Sc6TlPbC2 (Fm-3m)
functional: r2SCAN
magnetic moment per atom: 0.00 μB/atom

B₃K₃N₃Na (P3)
functional: r2SCAN
ΔEf: -0.78 eV atom⁻¹

Al₂Au₂Sr (I4/mmm)
functional: r2SCAN
mass per unit volume: 8.29 g/cm^3
energy relative to the most stable decomposition products: -18 meV per atom
E_coh per atom: 3.87 eV atom⁻¹
N(EF): 0.49 per eV per atom

AsCa₃Ga₄ (R3̄m)
functional: r2SCAN
ΔEf: -0.75 eV atom⁻¹

ClGaSe (P6₃mc)
functional: HSE06+D3
magnetic moment per atom: 0.00 μB/atom

Bi₄CaTi₃ (Fmmm)
functional: r2SCAN
magnetic moment per atom: 0.00 μB/atom

Ca₂GaSn (Amm2)
functional: linear response in PBEsol
total EPC strength: 0.21

ordered SnSe₀.₅S₀.₅ (Pmn2₁), start: r²SCAN
functional: GW (G0W0@r2SCAN)
calculated electronic band gap: 1.08 eV

IIr₂La₂ (R3̄m)
functional: anisotropic Eliashberg theory in PBEsol
Tc (aniso. Eliashberg): 0.4 K

Br₁₀PtY₆ (P1̄)
functional: r2SCAN+rVV10
magnetic moment per atom: 0.00 μB/atom

BaGe₃Mg₄ (P4/mmm)
functional: r2SCAN
mass per unit volume: 4.01 g/cm^3
energy relative to the most stable decomposition products: -7 meV per atom
E_coh per atom: 3.05 eV atom⁻¹
N(EF): 0.07 per eV per atom

Au₂Li (Immm)
functional: r2SCAN
energy relative to the most stable decomposition products: 25 meV per atom

Li₁₃Pb₃ (R3̄m)
functional: r2SCAN
net transport spin polarization along the majority-spin direction: 0.0 %
smallest unscreened plasma frequency for any polarisation direction: 2.78 eV
largest principal value of the plasma frequency tensor: 4.42 eV
bulk resistivity times mean free path, ρ0λ: 19.1 10⁻¹⁶ Ω m²
(ρλ)_min (best transport axis): 15.5 10⁻¹⁶ Ω m²
ρ0λ along the worst transport axis: 36.0 10⁻¹⁶ Ω m²

FeGaIn₂Se₄ (P1)
functional: r2SCAN+rVV10
maximum local magnetic moment: 3.55 μ_B
spontaneous magnetization: 0.00 T
E(lowest non-FM order) − E(FM): -64 meV per magnetic atom

Ag₂RuSc₂ (I4/mmm)
functional: PBEsol
ΔEf: -0.44 eV atom⁻¹

B₂KNbO₆ (Cc)
functional: r2SCAN+rVV10
mass per unit volume: 3.23 g/cm^3
energy relative to the most stable decomposition products: 27 meV per atom
E_coh per atom: 6.46 eV atom⁻¹